Task: estimate the DFT (PBEsol) result for diffusion of the pair of substitutional Cu and a vacancy on Si sites along the (211) twin boundary in C11b MoSi2 (remark: not checked against measurements).
Answer: defect formation energy at the boundary minus that of the same defect in bulk MoSi2 -1.75 eV